Simulation summary

Task: estimate the r2SCAN result for ScPd₂Si₃ in C2/m, No. 12.
Answer: volume per atom 16.3 Å^3/atom

Q: What does r2SCAN give for Sc₃Ru₂Pt in P4/mmm, No. 123?
A: The shear modulus G is 66.3 GPa, the Young's modulus E is 174 GPa, the Poisson coefficient is 0.31, the volumetric mass density is 8.84 g/cm³, the bulk modulus (K) is 154 GPa and the universal elastic anisotropy index is 0.20.

Task: estimate the r2SCAN result for ordered Hf₀.₅Ti₀.₅Ni in P2₁/m, No. 11.
Answer: elastic stiffness constant C46 2.6 GPa

Task: estimate the r2SCAN result for Hf₃Se in Cmcm, No. 63.
Answer: R(450 nm) 49 %, R(550 nm) 55 %, R(633 nm) 56 % and R(650 nm) 57 %

Q: What does r2SCAN give for Sc₁₂TiAl₃ in P4/mmm, No. 123?
A: The incompressibility is 64 GPa.

Task: estimate the r2SCAN+rVV10 result for NpBr3·6H2O in P2/c.
Answer: E_hull 0.0 meV/atom, cohesive energy (E_coh) 3.74 eV/atom, volumetric mass density 3.55 g/cm³ and formation enthalpy with spin-orbit coupling -1.249 eV/atom

Q: What does HSE06 give for MgCoFe₂Ti₃(PO₄)₆ in P1, No. 1?
A: The calculated Eg^dir is 1.55 eV.

Task: estimate the r2SCAN+rVV10 result for Cs₄RbCuSb₂ in R3̄m, No. 166.
Answer: E_form -0.48 eV/atom

Task: estimate the r2SCAN+rVV10 shifted to the HSE06 gap result for CdC₆O₄Cl₂·3H₂O in C2/c, No. 15.
Answer: long-wavelength refractive index 1.87, high-frequency dielectric constant 3.50, optical constant n at 589 nm 2.03, double refraction at long wavelengths 0.399, refractive-index anisotropy at 589 nm 0.559 and direct-transition absorption onset at α = 1 × 10⁴ cm⁻¹ 2.27 eV

Q: What does r2SCAN+U give for Rb₂CoO₃ in Cmce, No. 64?
A: The electric field gradient Vzz at Co is -7.89 ×10²¹ V/m², the η of the EFG at Co is 0.53, the magnitude of e²qQ/h at the Co site is 80.1 MHz and the highest nuclear quadrupole resonance frequency of cobalt is 16.7 MHz.

Task: estimate the r2SCAN result for ScHf₃Co₄ in Pmmm, No. 47.
Answer: 3d orbital population per Sc atom (occupied states) 1.9, Sc 3d-band center vs. EF (occupied states) -2.05 eV, 5d orbital population per Hf atom (occupied states) 3.2, Hf 5d-band center vs. EF (occupied states) -2.53 eV, 3d orbital population per Co atom (occupied states) 7.8 and Co 3d-band center vs. EF (occupied states) -2.29 eV

Task: estimate the r2SCAN result for Ni₃AuAs₈ in R3̄, No. 148.
Answer: Drude plasma frequency 3.24 eV, rms band velocity at the Fermi level 4.85 ×10⁵ m/s, bulk resistivity × electron mean free path 23.5 ×10⁻¹⁶ Ω m², minimum plasma frequency 3.23 eV, largest principal plasma frequency 3.24 eV and best-axis ρλ 23.4 ×10⁻¹⁶ Ω m²

Task: estimate the r2SCAN result for Ni₉Ga₂Sn in P4/mmm, No. 123.
Answer: 3d orbital population per Ni atom (occupied states) 8.9, Ni 3d-band center vs. EF (occupied states) -1.93 eV, 4s orbital population per Ga atom (occupied states) 1.3, Ga 4s-band center vs. EF (occupied states) -7.38 eV, 4p orbital population per Ga atom (occupied states) 2.5 and Ga 4p-band center vs. EF (occupied states) -4.32 eV

Q: What does r2SCAN give for Ba₃Rh(BO₃)₃ in R3̄, No. 148?
A: The distance between the nearest boron and oxygen atoms is 1.37 Å, the distance between the nearest rhodium and oxygen atoms is 2.06 Å and the distance between the nearest barium and oxygen atoms is 2.69 Å.

Task: estimate the r2SCAN result for Ca₃Cu₉Al₂ in Immm, No. 71.
Answer: Drude plasma frequency 4.79 eV, rms band velocity at the Fermi level 5.98 ×10⁵ m/s, bulk resistivity × electron mean free path 13.9 ×10⁻¹⁶ Ω m², minimum plasma frequency 2.76 eV, largest principal plasma frequency 5.80 eV and best-axis ρλ 9.70 ×10⁻¹⁶ Ω m²

Task: estimate the r2SCAN result for Sr₄ScIn₅ in P4/mmm, No. 123.
Answer: Drude plasma frequency 4.35 eV, rms band velocity at the Fermi level 6.69 ×10⁵ m/s, bulk resistivity × electron mean free path 18.6 ×10⁻¹⁶ Ω m², minimum plasma frequency 3.40 eV, largest principal plasma frequency 4.76 eV and best-axis ρλ 16.1 ×10⁻¹⁶ Ω m²